Calculations on one impact of a neutral 25 eV H atom on initially bare Si(100), with buckled dimers (p(2×2)), after adding 13.5 F per nm² (incident along the normal, on a line that passes 0.72 Å from F 1.0 Å above the top and 1.81 Å from Si 0.2 Å below the top, slab at 0 K, depths below the host's highest atom, negative above it) with r2SCAN molecular dynamics (remark: one trajectory, not a mean) yield a net potential-energy increase ΔE_p after 5.7 fs of 1.44 eV, a net potential-energy increase ΔE_p after 6.6 fs of 1.36 eV, a net potential-energy increase ΔE_p after 12.5 fs of 14.81 eV, a net potential-energy increase ΔE_p after 15.4 fs of 0.23 eV, a net potential-energy increase ΔE_p after 25.3 fs of 2.35 eV and a net potential-energy increase ΔE_p after 34.7 fs of 1.45 eV.
Calculations on one impact of a neutral 25 eV Xe atom on non-crystalline SiO2 with Si-CH3 groups at 4.1 per nm² (polar angle 0°, incoming line 0.98 Å from H (1.2 Å above top) and 1.54 Å from H (1.4 Å above top), 0 K substrate, depths below the host's highest atom, negative above it) with r2SCAN molecular dynamics (remark: the total energy wasn't well conserved; one trajectory, not a mean; a learned potential made the glass) yield a net potential-energy increase ΔE_p after 1.3 fs of -0.01 eV, a net potential-energy increase ΔE_p after 11.8 fs of 0.19 eV, a net potential-energy increase ΔE_p after 22.3 fs of 1.23 eV, a net potential-energy increase ΔE_p after 34.3 fs of 3.86 eV, a net potential-energy increase ΔE_p after 46.3 fs of 6.43 eV and a net potential-energy increase ΔE_p after 61.3 fs of 8.32 eV.
Calculations on the recoil ejection of O from the surface of clean Ru(10-10) surface after addition of 13.1 O/nm² (5.101 eV O recoil perpendicular to and away from the surface, outermost site, 2 O–Ru surface bonds, cell area 0.92 nm², 0 K, one run) with r2SCAN molecular dynamics yield a net potential-energy increase ΔE_p after 7.35 fs of 1.89 eV, a net potential-energy increase ΔE_p after 17.44 fs of 3.44 eV, a net potential-energy increase ΔE_p after 32.83 fs of 4.35 eV and a net potential-energy increase ΔE_p after 53.83 fs of 4.66 eV.